Simulation summary

Within scalar-relativistic r2SCAN, an isolated neutral Li–V atom pair (unrestricted formalism, lowest electronic state obtained) is found to have a spin-squared expectation value ⟨S²⟩ at 1.3 Å of 12, a spin-squared expectation value ⟨S²⟩ at 1.4 Å of 12, a spin-squared expectation value ⟨S²⟩ at 1.5 Å of 12, a spin-squared expectation value ⟨S²⟩ at 1.6 Å of 12, a spin-squared expectation value ⟨S²⟩ at 1.8 Å of 6.07 and a spin-squared expectation value ⟨S²⟩ at 2 Å of 6.07. the reaction Al(Cp)* → Al* + (Cp)* on Al/Ir-terminated IrAl(110) was studied in RPBE//rev-vdW-DF2 (remark: this method puts whole depositions too far uphill), where its reaction energy for separately adsorbed reactants and products equals 1.13 eV. Within r2SCAN on r2SCAN+rVV10 geometries, a C atom (in C3H6O; bonded to O and 2 C, and to O of the surface) of reacted acetone (inserted into a surface Si-O bond) on amorphous SiO2 with 4.1 OH per nm² (coverage 0.69 per nm²) (remark: one small patch, and a learned potential made the glass; the surface is metastable, as it has a lower form; other products may be lower) is found to have a ground-state q_Bader(C) of 1.02 e, a Bader charge on C in the core-hole state, including the charge of the hole of -0.05 e and a Bader electrons gained by the adsorbate upon core-hole creation (overestimates the charge transfer) of 0.63. An S atom (bonded to 2 C) of intact adsorbed thiophene on clean α-Al2O3(0001) (areal coverage of 0.73 per square nanometer) was studied in PBEsol ΔSCF on r2SCAN+rVV10 geometries (remark: not checked against measurements), where its core-level S 2p3/2 binding-energy shift (relative to S bonded to 2 C in gaseous thiophene) equals 0.06 eV. an isolated neutral Cl–Rh atom pair (unrestricted formalism, lowest electronic state obtained) was studied in scalar-relativistic MP2 (remark: unlike r2SCAN's), where its Nα − Nβ at R = 0.35 Å equals 0.00 and its Nα − Nβ at R = 1 Å equals 0.00. Within ωB97X-D3(BJ), gaseous SiF2Br2 (name: dibromodifluorosilane) is found to have a Hirshfeld charge of the silicon atom of 0.45 e, a Hirshfeld charge on each F atom of -0.18 e and a Hirshfeld charge on each Br atom of -0.05 e. Zn at the Σ3(111)[1-10] symmetric tilt CTB of fcc Cu (substitutional (Cu replaced), solute loading 3.01 atoms per nm²) was studied in LAK + Landauer transport (remark: the same calculation in r2SCAN missed its lab check on pure metals' clean boundaries; the solute hardly binds there; the solute's site lies off the boundary plane; may not be converged), where its excess specific resistance relative to the clean boundary equals 0.0032 fΩ m², its resistance-area product equals 0.0289 fΩ m², its mean probability of electron backscattering at the interface equals 3.12 % and its specific Landauer conductance (per unit area) equals 1.081 ×10¹⁵ S/m². Within LDA, ferroelectric ZrO2 (space group Pca2_1) with yttrium on 12.5% of the cation sites filling contiguous a-normal cation layers in succession and compensated by vacancies on 3.12% of the oxygen sites (Zr28Y4O62 cell at zero stress, coherent polarization reversal via the tetragonal structure) (remark: not checked against measurements; the polar phase is strongly distorted; includes an atom's hop to another site) is found to have a polarisation switching barrier of 6.8 meV per formula unit and a ΔE between final and initial polarization states, E_final − E_initial, with dopants kept on their original sites of 0.0 meV per formula unit.